DFT results

| Compound | Space group | Functional | Number of electrons in occupied 4p states per Br atom | VBM-referenced center of mass of the occupied Br 4p partial DOS [eV] | Number of electrons in occupied 3p states per Cl atom | VBM-referenced center of mass of the occupied Cl 3p partial DOS [eV] |
|---|---|---|---|---|---|---|
| TlPb2BrCl4 | C2/m | r2SCAN+rVV10 | 5.5 | -1.11 | 5.4 | -2.13 |